First-principles data

| Formula | Space group | Case | Theory | Result | observed |
|---|---|---|---|---|---|
| 4H-ZnS | P6₃mc | - | DFT-r2SCAN | highest phonon frequency 343 cm-1; highest longitudinal phonon frequency at gamma 343 cm-1; mean phonon frequency 214 cm-1; Debye temperature of the mean phonon frequency 410 K; widest phonon gap 65 cm-1; zero point energy 39.8 meV/atom | ZnS (sphalerite, F-43m): zone-centre LO phonon = 350 cm⁻¹ (298 K, natural grains in sulfide ore, Raman); ZnS (zincblende, F-43m): Debye temperature = 339 K (calorimetric, low-temperature limit) |
| Ge1 Se2 | Fdd2 | at 300 K | r²SCAN+rVV10 | frequency below which heat is carried (50%) 37 cm-1; frequency below which heat is carried (90%) 145 cm-1 | - |